Calculated properties

MoReSe4 (space group Cm), freestanding sheet, 2 layers; rev-vdW-DF2; work function: 4.30 eV
delta-Ni2Al3 (space group P-3m1), (10-10)-oriented surface, 3.5 Å film; DFT-PBE; work function: 4.41 eV
LaY (space group P63/mmc), (10-10) surface, 9.6 Å film; DFT (r2SCAN); work function: 3.21 eV
YNiAl (space group P-62m), (10-10)-oriented surface, 18.1 Å film; WC; work function: 2.47 eV
delta′-Ti2N (space group I41/amd), (001)-oriented surface, 4.4 Å film; DFT-PBEsol; work function: 3.37 eV
FeB-type YNi (space group Pnma), (001)-oriented surface, 11.0 Å film; DFT-PBEsol; work function: 3.19 eV
Zr3NbC4 (space group R-3m), (11-20)-oriented surface, 8.2 Å film; DFT-PBE; work function: 3.41 eV
ordered TiGe0.5Si1.5 (space group C2), (100)-oriented surface, 8.4 Å film; DFT (r2SCAN); work function: 4.24 eV
fluorite-type LuH2 (space group Fm-3m), (110) surface, 8.8 Å film; DFT (LDA); work function: 2.27 eV
ZrIr3, (111) film, about 9 Å thick; SCAN; work function: 4.80 eV
CoNiGeSi (space group Pmc21), (010)-oriented surface, 5.8 Å film; DFT-PBEsol; work function: 4.44 eV
SbGaSe2Te (space group R3m), sheet, 2 layers; PBE+D4 (remark: doubtful); work function: 4.06 eV
TaCrC2 (space group P-6m2), (11-20)-oriented surface, 7.2 Å film; PW91 (remark: doubtful); work function: 3.63 eV
TiSSe, Cl_S center in a sheet, 1 in 12; DFT-PBE (remark: doubtful); work function: 5.34 eV
VTaC2 (space group R-3m), (10-10)-oriented surface, 4.4 Å film; DFT (LDA); work function: 4.75 eV
WSSe (space group R3m), freestanding sheet, 5 layers; PBE+D3(BJ) (remark: doubtful); work function: 5.57 eV